First-principles data

alumotantite (aluminium tantalate) (+1% equibiaxial strain in (010), other strain components zero) was studied in PBEsol, where its strain energy equals 3.248 meV/atom and its half-trace of the in-plane stress tensor (compression negative) equals 5.601 GPa.
Within r2SCAN, Zr2TiPtSi4 (space group Pm) (-1% biaxial strain in the (001) plane) is found to have a strain energy of 2.609 meV/atom and a half-trace of the in-plane stress tensor (compression negative) of -2.321 GPa.
Within PBEsol, a 2D sheet of ZrTiTe4 (strained +1.2% along both in-plane axes) is found to have a strain energy of 2.418 meV/atom and an average in-plane stress (tensile positive) of 0.697 N/m.
Within PBE+D3(BJ), aluminium thiophosphate (space group P-42c, #112) ((001)-plane biaxial strain: +1%) is found to have a strain energy of 0.820 meV/atom and a half-trace of the in-plane stress tensor (compression negative) of 0.560 GPa.
In2Ga3As5 (space group C2, #5) (ε_[100] = -3.6%, uniaxial) was studied in SevenNet-l3i5 (machine-learned potential), where its strain energy equals 6.889 meV/atom and its uniaxial tensile stress (negative in compression) equals -2.274 GPa.
SrZrO3 (space group Imma) (-1.6% biaxial strain in the (001) plane) was studied in PET-OMat-S+D3(BJ) (machine-learned potential), where its strain energy equals 6.283 meV/atom and its half-trace of the in-plane stress tensor (compression negative) equals -4.614 GPa.
In2Al5AsSb4P2 (space group Cm, #8) (ε_[100] = +0.5%, uniaxial) was studied in MACE-MPA-0 (machine-learned potential), where its strain energy equals 0.103 meV/atom and its uniaxial tensile stress (negative in compression) equals 0.245 GPa.
Within LDA, InAlN2 (space group P3m1, #156) ((0001)-plane biaxial strain: +0.75%) is found to have a strain energy of 1.370 meV/atom and a half-trace of the in-plane stress tensor (compression negative) of 2.443 GPa.
Within PET-MAD-S 1.6+D3(BJ) (machine-learned potential), cinnabar (HgS) (space group P3221) (-1.5% biaxial strain in the (10-10) plane) is found to have a strain energy of 1.524 meV/atom and a half-trace of the in-plane stress tensor (compression negative) of -0.778 GPa.
hcp Ru (space group P63/mmc) (+0.75% biaxial strain in the (10-10) plane) was studied in EAM (force field), where its strain energy equals 2.030 meV/atom and its half-trace of the in-plane stress tensor (compression negative) equals 1.970 GPa.
Within PBEsol, HfO2 (space group Pca21) (-2.4% biaxial strain in the (001) plane) is found to have a strain energy of 19.74 meV/atom and a half-trace of the in-plane stress tensor (compression negative) of -12.62 GPa.
TaNbP2 (space group Imm2, #44) (ε_[010] = +1.5%, uniaxial) was studied in LDA, where its strain energy equals 2.790 meV/atom and its uniaxial tensile stress (negative in compression) equals 3.800 GPa.
Within PBEsol, CdHg2Zn2Te5 (space group Imm2) (+1.5% uniaxial strain along [100]) is found to have a strain energy of 1.021 meV/atom and a uniaxial tensile stress (negative in compression) of 0.689 GPa.
Within MACE-MPA-0 (machine-learned potential), Mn2IrCoGe2 (space group P-6m2, #187) (+2% equibiaxial strain in (0001), other strain components zero) is found to have a strain energy of 15.36 meV/atom and a half-trace of the in-plane stress tensor (compression negative) of 8.532 GPa.
YNi2B2C (space group I4/mmm) (-3% uniaxial strain along [001]) was studied in MACE-MPA-0 (machine-learned potential), where its strain energy equals 6.461 meV/atom and its uniaxial tensile stress (negative in compression) equals -6.257 GPa.
Within PBEsol, Na2CdSnSe4 (space group C2/m) (-1.5% biaxial strain in the (010) plane) is found to have a strain energy of 2.903 meV/atom and a half-trace of the in-plane stress tensor (compression negative) of -1.250 GPa.